DFT results

Compound, Space group, System, Method, Remark, "Near-Fermi-level density of states (DOS, window half-width ≈ 0.4 eV) [states/eV per atom]", Spin polarisation in the vicinity of the Fermi level [%]
spinel FeCr2S4, #227, at 5 GPa, PBEsol, "doubtful: the average over energy may be far from the value at the Fermi level itself, and can even change the other way", 0.516, 79.22